A surface In atom (bonded to 3 P, and to C of the adsorbate; level with the adsorbate-free surface's top heavy atom) beside the adsorbed product of the step AlMe3 → AlMe2* + Me* on bare InP (110) substrate (coverage 0.68 per nm²) was studied in r2SCAN+rVV10 (remark: the product may have lower forms), where its min. In-P bond distance equals 2.60 Å, its longest In-P bond distance equals 2.72 Å and its interatomic distance of the In-C bond (substrate to adsorbate) equals 2.17 Å.